| compound | symmetry | system | measured | theory | remark | result |
|---|---|---|---|---|---|---|
| amorphous In-Ga-Zn oxide (In:Ga:Zn = 1:1:2) | - | O atom (bonded to 1 In, 1 Ga and 2 Zn; 2.89 Å from the defect) at an O vacancy holding one H (charge -1; as H on metal; the missing O was bonded to 1 In, 1 Ga and 2 Zn; nearest metals Zn at 2.1 Å, In at 2.3 Å, Zn at 2.3 Å, Ga at 2.5 Å and Ga at 3.4 Å) | - | HSE06 on r2SCAN geometries | such values missed their lab check; a learned potential made the glass; metals trap two of the electrons, and in HSE06 such forms are almost never as stable as charge +1; includes a lasting rearrangement of the glass | ¹⁷O NMR quadrupolar coupling parameter C_Q 4.05 MHz |
| uncovered (110) face of molybdenum | - | surface Mo atom (bonded to 10 Mo, and to N of the adsorbate; 0.1 Å above the adsorbate-free surface's top heavy atom; one of 3 alike) beside adsorbed atomic N, 0.89 nm⁻² coverage | - | RPBE ΔSCF on r2SCAN+rVV10 geometries | - | binding energy Eb of the molybdenum 3d5/2 level with respect to the Fermi energy after calibration to one experimental line 227.92 eV; XPS chemical shift of Mo 3d5/2 from the substrate component 0.02 eV |
| HfCl3 | P6_3/mcm, no. 193 | - | - | r2SCAN+rVV10//rev-vdW-DF2 | has imaginary modes; open d shells are described poorly without a U; only collinear orders in a small cell were searched | net moment m per formula unit 0.17 μB; largest local moment 0.13 μB |
| β-Si3N4(0001) with 6.0 OH and 6.0 NH per nm² | - | reaction C3H9Si* + H2O → C3H10OSi + H* at a full inhibitor layer of (dimethylamino)trimethylsilane (bound by SiMe3(NMe2) + H* → SiC3H9* + C2H7N; 2.0 per nm²), 1.50 nm² cell | - | r2SCAN+rVV10 | the slab has a lower form | dTS(Si–O) of the bond formed in the reaction 1.84 Å; dTS(H–O) of the bond formed in the reaction 1.63 Å; dTS(O–H) of the bond cleaved in the reaction 1.01 Å; dTS(Si–O) of the bond cleaved in the reaction 2.12 Å; lower bound on the imaginary frequency of the transition state 221 cm⁻¹; ZPE contribution to the energy of the transition state measured from the separated reactants 0.08 eV |
| rhombohedral LaAlO3 | R-3c, no. 167 | missing oxygen atom, energetically preferred configuration in each charge state | - | DFT-r2SCAN | rough, as the host's stress is far from linear; not checked against measurements | lowest principal value of the elastic dipole tensor for q = +2, EF = E_VBM (positive = expansive) -0.8 eV; second-largest principal value of the elastic dipole tensor Pij at q = +2 with the Fermi level at the valence band edge (positive sign for expansion) -0.1 eV; highest principal component of the elastic dipole tensor, P_max (charge state +2, Fermi level at the valence band maximum, positive for expansion of the host) 2.0 eV |
| clean NiAl(110) | - | surface Al atom (bonded to 6 Ni and 2 Al, and to Cl of the adsorbate; 0.2 Å above the adsorbate-free surface's top heavy atom; one of 2 alike) beside intact adsorbed MoO2Cl2, 1.08 nm⁻² coverage | - | PBEsol ΔSCF on r2SCAN+rVV10 geometries | its lab check passed, but had no case like this | XPS chemical shift of Al 2p3/2 from the substrate component 0.43 eV |
| the gas-phase dissociative electron attachment e⁻ + Fe(C4H6)(CO)3 → Fe(C4H6)(CO)2⁻ + CO | - | ligand: butadiene | - | B2GP-PLYP-D3(BJ)//ωB97X-D3(BJ) | not checked against measurements; the double hybrid and the other functionals disagree; spin-contaminated | thermodynamic threshold (T = 0 K) 1.49 eV |
| isolated neutral Mn–Te diatomic system | - | positive sign corresponds to δ+ on Te, lowest electronic state obtained | - | scalar-relativistic r2SCAN | - | electric dipole moment at an internuclear distance of 0.7 Å -0.72 D; electric dipole moment at an internuclear distance of 0.8 Å -3.29 D; electric dipole moment at an internuclear distance of 0.9 Å -2.63 D; electric dipole moment at an internuclear distance of 1 Å -0.61 D; electric dipole moment at an internuclear distance of 1.1 Å -0.61 D; electric dipole moment at an internuclear distance of 1.2 Å -0.62 D |
| LaFe4P12 | Im-3 | r2SCAN structure | - | r2SCAN + SOC + Boltzmann transport with a constant mean free path | not checked against measurements | relative resistivity change in a transverse magnetic field (orbital effect, averaged over three axes, B times mean free path of 100 T nm) 0.81 %; relative resistivity change in a transverse magnetic field (orbital effect, averaged over three axes, B times mean free path of 1000 T nm) 29 %; orbital magnetoresistance with field parallel to current (average of three axes, B times mean free path = 100 T nm) 0.50 %; orbital magnetoresistance with field parallel to current (average of three axes, B times mean free path = 1000 T nm) 13 % |
| solution-phase reaction NH2OH + Si(OH)3(OSiH3) → Si(OH)3(ONH2) + SiH3(OH) (solvent: water) | - | purely implicit solvation in pure water, undissociated molecules at 1 M | - | ωB97M-V/SMD//B3LYP-D4 | checked against only a few measurements | free energy of reaction ΔGr (T = 25 °C) 18.7 kJ mol⁻¹; electronic energy change of the reaction 20.7 kJ mol⁻¹ |
| wurtzite AlN | - | iron at the aluminum position | AlN (P63mc): defect level above the valence band 3 eV (for Fe, acceptor, (-/0), Al site, photoluminescence excitation spectroscopy), defect level above the valence band 3 eV (polycrystal, for Fe, acceptor, (-/0) transition, photoluminescence excitation spectroscopy) | r2SCAN with HSE06 band edges | less sure for a partly filled d or f shell; the host's gap may be too narrow; this method missed its lab check | (+2/+1) defect level above the top of the valence band 0.33 eV; (+2/+1) defect level below the bottom of the conduction band 5.27 eV; (+1/0) defect level above the top of the valence band 0.97 eV; donor ionization energy (+1/0) 4.63 eV; acceptor ionization energy (0/−1) 3.72 eV; (0/−1) defect level below the bottom of the conduction band 1.88 eV |
| clean ZrN(100) | - | etch step *NH + HBr(g) → Br (on 1 Zr) + *NH-H (HBr splitting its H-Br bond; once the site has reacted with 1 HBr), 1.36 nm² surface cell | - | transition-state theory on RPBE//r2SCAN+rVV10 | not checked against measurements; a barrierless path may exist; its electronic state is in doubt | log10 r (r in s⁻¹ per free site) from the gas phase at 1 Torr, 600 °C 1.8; log10 of the unimolecular rate constant in s⁻¹ at 25 °C, adsorbed state to transition state 5.2; log10 of the unimolecular rate constant in s⁻¹ at 250 °C, adsorbed state to transition state 8.6; log10 of the unimolecular rate constant in s⁻¹ at 600 °C, adsorbed state to transition state 10.4 |
| Pt2Al3 | P-3m1, no. 164 | missing aluminum atom, Al 1a site | - | PBEsol + defect scattering theory | not checked against measurements; spin-orbit coupling would change it | direction-averaged residual resistivity per atomic percent in the dilute limit 15.3 μΩ cm per at.% |
| amorphous Al2O3 with 7.2 OH/nm² | - | reaction Mo(C6H6)2 → Mo(C6H6)* + C6H6 at a full inhibitor layer of bis(dimethylamino)dimethylsilane (bound by SiMe2(NMe2)2 + H* → SiC4H12N* + C2H7N; 1.8 per nm²), less one molecule per cell,, 1.11 nm² supercell | - | HSE06-D3(BJ)//r2SCAN+rVV10 | not checked against measurements; a structure isn't fully relaxed; from a constrained structure, not a true saddle; one patch of a glass that a learned potential made; the slab has a lower form; the true top may be higher | ΔE‡ relative to the separated reactants -0.04 eV; TS energy on the inhibited surface relative to that on the uninhibited surface, each at its best site -0.86 eV |
| an isolated pair of neutral Xe and Tl atoms | - | lowest electronic state found, relative to the separate atoms | - | scalar-relativistic MP2 | not checked against measurements; lacks spin-orbit coupling, which matters here | V(r = 1.2 Å) 164.8 eV; V(r = 1.3 Å) 110.8 eV; V(r = 1.4 Å) 75.82 eV; V(r = 1.5 Å) 52.68 eV; V(r = 1.6 Å) 37.05 eV; V(r = 1.8 Å) 18.81 eV |
| amorphous indium-gallium oxide (1:1 In:Ga) | - | O atom (bonded to 2 In and 1 Ga; 3.27 Å from the defect) at interstitial H (charge +1; as a hydroxyl; nearest metals In at 2.7 Å, In at 2.7 Å, In at 2.9 Å, Ga at 2.9 Å and In at 3.0 Å) | - | HSE06 on r2SCAN geometries | such values missed their lab check; a learned potential made the glass | ¹⁷O NMR quadrupolar coupling parameter C_Q 5.69 MHz |
| CH3OH* dissociation into CH3O* and H* on the Si-terminated C49-TiSi2(021) surface (a < c < b) | - | - | - | r2SCAN+rVV10//rev-vdW-DF2 | not checked against measurements | reaction energy at infinite separation of the adsorbed species -1.61 eV |
| polar o-ZrO2 co-doped on the cation sublattice with Y (6.25%) and Nb (6.25%) | - | zero stress, one Zr28Y2Nb2O64 special quasirandom structure (SQS) | - | r2SCAN+rVV10 | - | volumetric mass density 6.009 g/cm3; ω_eff of the polar phonons 299 cm⁻¹ |
| polar orthorhombic (Pca21) ZrO2 with Sc on 6.25% of the cation sites and compensating vacancies on 1.56% of the O sites | - | 0% biaxially strained (111) film, disorder represented by a single Zr30Sc2O63 SQS, concerted polarization flip via Pbcm as the oxygens pass between cations from one side of their plane to the other | - | HSE06 on r2SCAN+rVV10 geometries | not checked against measurements | polarization switching barrier 163.8 meV per formula unit |
| hexafluorobutadiene adsorbed on bare Ir(111) | - | associative (non-dissociative) adsorption at 0.98 nm⁻² | - | r2SCAN+rVV10 | - | Bader charge on the adsorbate (net, positive for electron loss) -0.73 e; adsorbate-induced work-function shift, Δφ 0.74 eV |
| Li2AgAl | F-43m, no. 216 | - | - | TASK | not checked against measurements | combined area of the spin-up and spin-down Fermi surfaces 34.3 Å⁻²; vF (Fermi-surface average) 11.9 ×10⁵ m/s; DOS at EF 0.285 states/(eV atom) |
| alpha-quartz SiO2 | P3_221, no. 154 | complex formed by carbon at the silicon position and gallium at the silicon position, charge -1, C1 symmetry, local vibrational mode: the highest of 5, mainly a stretch of O-C | - | HSE06 at r2SCAN's lattice | its lab check passed, but had no case like this; may lie within the host's longitudinal optical band | wave number within the harmonic approximation 1275 cm⁻¹ |
| gas-phase dissociative ionization e⁻ + Ge(NMe2)4 → Ge(NMe2)3⁺ + NMe2 + 2 e⁻ | - | - | - | PBE0-D3(BJ)//ωB97X-D3(BJ) | not checked against measurements | thermodynamic threshold (T = 0 K) 8.55 eV |
| aqueous conversion of [Fe(C6H4O2)(H2O)4]⁺ (octahedral, sextet, ligand bound by 2 phenolic O) to [Fe(C6H4O2)(H2O)3]⁺ (trigonal bipyramidal, sextet, ligand bound by 2 phenolic O) | - | balanced by liquid water; ligand, in any protonation state: catecholate | - | LC-ωPBE-D3(BJ)/SMD//B3LYP-D4 with no outer waters | not checked against measurements; a ligand is largely a radical, so the oxidation state is only formal | standard Gibbs free energy change at 25 °C 4.2 kJ mol⁻¹ |